In2TeSe (Ima2) was studied in hybrid DFT (HSE06) (remark: doubtful: the cell and its end members may not have kept one structure), where its ΔH_mix relative to InTe (I4/mcm) and InSe (I4/mcm) equals 9.744 meV atom⁻¹.